DFT results

formula, symmetry, case, theory, remark, result, lab value
AgP₂ (silver diphosphide), "P2₁/c, monoclinic", "(001) slab, 14.5 Å thick", r2SCAN+D4, -, valence band maximum below the vacuum level 5.3 eV, -
FeTaO₄ (iron(III) tantalate), "P2₁/c, monoclinic", "(001) slab, 5.1 Å thick", GGA-PBEsol, not the ground state, E_surf 1.0 J m⁻², -
MoReS2Te2, Imm2, -, GGA-PBEsol, -, electronic density of states near the Fermi level (within about 0.4 eV) 0.421 states/eV per atom, -
HfZr₂AlC₄, "Pmmm, orthorhombic", "niobium-on-zirconium substitution (Nb_Zr), x_Nb = 25%", LDA (VWN), -, electronic density of states near the Fermi level (within about 0.4 eV) 0.291 states/eV per atom, -
Pd2Ni3, Immm, "(001) surface, 6.8 Å film", GGA-PBE, -, E_surf 1.5 J m⁻², -
Ba2RuSnO6, Fm-3m, -, r²SCAN, doubtful: it includes the strain energy of another functional's geometry, ΔH_f -2.2 eV per atom, -
LaO (lanthanum monoxide), "Fm3̄m, cubic", "(110) slab, 5.4 Å thick", GGA-PBEsol, -, E_vac − E_F 2.6 eV, -
Pd₅AlI₂, "I4/mmm, tetragonal", -, vdW-DF-cx, -, electronic density of states near the Fermi level (within about 0.2 eV) 0.407 states/eV per atom, -
GeSb₂Te₄ (GST124), "R3̄m, rhombohedral", "bismuth-on-germanium substitution (Bi_Ge), 1/4 substitution", GGA-PBE, -, substitutional energy -0.4 eV, -
BiSbAs₂O₁₀, "P1̄, triclinic", -, GGA-PBE, -, ΔH_f -1.0 eV per atom, -
t-hafnia, -, "nitrogen-on-oxygen substitution (N_O), biaxial ε_∥ = -2% on (001), 6.25% N", GGA-PBEsol, doubtful, net spin magnetisation per cell 0.999 Bohr magnetons; largest atomic spin magnetic moment 0.392 Bohr magnetons, -
fluorite cadmium(II) fluoride, -, -, GGA-PBE, -, length of lattice vector a 5.482 Å; calculated density 6.066 g/cm3; average distance from each atom to its closest neighbor 2.374 Å; mean interatomic distance between cadmium and its 8 nearest neighbouring atoms 2.374 Å, "a = 5.389 Å (fluorite), density 6.33 g/cm³ (298 K)"
Na₂LiAlF₆, "Fm3̄m, cubic", -, SevenNet-0 (machine-learned potential), -, ΔH_f -3.1 eV per atom, -
CsRbCu₂O₄, "Amm2, orthorhombic", "(010) slab, 10.2 Å thick", GGA-PBEsol, -, E_surf 0.2 J m⁻², -
CoFe, "P6̄m2, hexagonal", "(112̄0) slab, 8.6 Å thick", DFT-LDA, doubtful, electronic density of states near the Fermi level (within about 0.2 eV) 2.496 states/eV per atom, -
CrMn₂Se₃, "Immm, orthorhombic", "(100) slab, 5.6 Å thick", PET-OMat-S (machine-learned potential), -, E_surf 0.6 J m⁻², -
rhombohedral antimony triselenide, "R3̄m, rhombohedral", "2D slab, 1-layer-thick film", PBE+D3(BJ), -, energy of cleavage 0.4 J m⁻², -
Ta₃Ti, "Fm3̄m, cubic", "(110) slab, 4.7 Å thick", PET-OMAD-S (machine-learned potential), -, E_surf 2.3 J m⁻², -
GaAl₄P₅, "Cm, monoclinic", "neutral gallium on the aluminum site (Ga_Al) (site 4 of 4), 30 atoms/cell", HSE06@PBE, -, calculated widest DOS gap near the Fermi level E_F 2.259 eV; calculated energy gap between occupied and unoccupied states 2.259 eV, -
LuYOsAg, "F4̄3m, cubic", -, PET-MAD-S 1.6 (machine-learned potential), without LO-TO splitting, maximum zone-center phonon frequency (no LO-TO splitting) 167 cm-1, -
Ir2AlSi2, P-3m1, -, GGA-PBE, doubtful: it includes the strain energy of another functional's geometry, ΔH_f -0.6 eV per atom, -
TaWAl₁₀, "P312, trigonal", "neutral tantalum on the aluminum site (Ta_Al) (site 2 of 5), pure-element reservoirs, 36-atom supercell", GGA-PBE, -, formation energy E_f -0.4 eV, -
Mg₂SnSiO₆, "Cc, monoclinic", -, GGA-PBEsol, -, mean interatomic distance between tin and its 4 nearest neighbouring atoms 1.998 Å, -
PbSe (lead(II) selenide), "Cmcm, orthorhombic", "2D slab, 1-layer-thick film", rev-vdW-DF2, -, conduction band minimum below the vacuum level 3.3 eV, PbSe (Fm-3m): electron affinity 4.2 eV
TiNbRu₂, "P4/mmm, tetragonal", "(110) slab, 6.5 Å thick", PW91, doubtful, electronic density of states near the Fermi level (within about 0.2 eV) 0.775 states/eV per atom, -
InAlN2, Cm, -, PET-OMat-S (machine-learned potential), -, cell volume per atom 13 Å³/atom, -
HfMoC, "P3m1, trigonal", "(112̄0) slab, 6.3 Å thick", GGA-PBE, -, electronic density of states near the Fermi level (within about 0.2 eV) 0.723 states/eV per atom, -
La2YScO6, R3, -, PW91, doubtful: it includes the strain energy of another functional's geometry, enthalpy of mixing ΔH_mix from the R3 end members Y₃ScO₆ and La₃ScO₆ -38.59 meV atom⁻¹, -
AgAl, R-3m, "neutral Ag-on-Al antisite, 32-atom cell, Al-rich", MACE-MPA-0 (machine-learned potential), -, formation energy E_f 0.0 eV, -
ScTaMo4, F-43m, "neutral Mo-on-Sc antisite, 24-atom cell, from the pure elements", GGA-PBE, -, formation energy E_f 1.5 eV, -
HfTiO₄ (hafnium titanate), "I4̄m2, tetragonal", "(100) slab, 5.8 Å thick", GGA-PBE, -, valence band maximum below the vacuum level 6.6 eV, -
wurtzite cadmium telluride, "P6₃mc, hexagonal", "(112̄0) slab, 4.7 Å thick", GGA-PBE, -, E_surf 0.1 J m⁻², -